At the hybrid DFT (HSE06) level, NaSnSb [P63mc] shows a computed least direct gap of 0.68 eV and a computed band gap with spin-orbit coupling of 0.00 eV. According to r²SCAN+U, CsK2CrF6 [P21/c] has a quadrupole coupling size (K) of 2.75 MHz, a highest NQR line (K) of 1.54 MHz, a field gradient Vzz (Cr) of -0.65 ×10²¹ V/m², a field gradient's asymmetry (Cr) of 0.89, a quadrupole coupling size (Cr) of 2.36 MHz and a highest NQR line (Cr) of 1.33 MHz.